| compound | symmetry | theory | result |
|---|---|---|---|
| mercury cadmium zinc telluride (Hg$_2$Cd$_2$ZnTe$_5$) | I$\bar{4}$m2 | G0W0 with spin-orbit coupling | computed band gap 0.65 eV |
| YAgAl2 | R-3m | DFT (r2SCAN) | magnetic moment 0.00 μB/atom |
| TmTa2N4 | Cmcm | DFT (r2SCAN) | density 12.15 g/cm³; energy above competing phases -79 meV/atom; states at Fermi level 0.15 per eV per atom |
| langasite Ba$_3$Fe$_3$TaSi$_2$O$_{14}$ | - | DFT (r2SCAN) | bulk modulus 93 GPa |